When TiRuIr2O8 in Cmm2 (+0.8% uniaxial strain along [010]) is calculated with SCAN, the DOS near EF (about ±0.4 eV) is 0.455 states/eV per atom.

We ran rev-vdW-DF2 on NbWMo2Se8 in P-6m2 and found that its DOS near EF (about ±0.4 eV) is 0.251 states/eV per atom.

We ran DFT-PBEsol on TaNb2N3 in C2/m (at 7.5 GPa) and found that its DOS near EF (about ±0.4 eV) is 0.401 states/eV per atom.

We ran DFT-PBEsol on MoSiC2 in P3m1 (+4.5% biaxial strain in the (11-20) plane, other dimensions held) and found that its DOS near EF (about ±0.4 eV) is 0.483 states/eV per atom, its strain energy is 69.68 meV atom⁻¹ and its half-trace of the in-plane stress tensor (compression negative) is 20.52 GPa.

We ran DFT-PBEsol on iron(II,III) oxide in F-43m (remark: doubtful) and found that its DOS near EF (about ±0.4 eV) is 0.774 states/eV per atom and its degree of spin polarisation around EF is -31.59 %.

We ran revPBE on V2Sn2S7Se in Cm (no spin) and found that its DOS near EF (about ±0.4 eV) is 0.532 states/eV per atom.

When cadmium sulfide in P-6m2 is calculated with DFT (LDA) (remark: doubtful), the DOS near EF (about ±0.4 eV) is 0.238 states/eV per atom.

We ran DFT (LDA) on Ga3N2As in P3m1 (on the lattice of Ga3N2P) (remark: doubtful) and found that its DOS near EF (about ±0.4 eV) is 0.113 states/eV per atom.

When VWO5 in Pmc21 is calculated with DFT-PBEsol, the DOS near EF (about ±0.4 eV) is 0.328 states/eV per atom.

When TiNb2N3 in P-3m1 is calculated with DFT-PBE, the DOS near EF (about ±0.4 eV) is 0.465 states/eV per atom.

We ran DFT-PBEsol on KLaCrO4 in I4mm (remark: doubtful) and found that its DOS near EF (about ±0.4 eV) is 0.457 states/eV per atom and its degree of spin polarisation around EF is 97.57 %.

We ran DFT-PBE on Ti2CdSi in I4/mmm and found that its DOS near EF (about ±0.4 eV) is 0.755 states/eV per atom.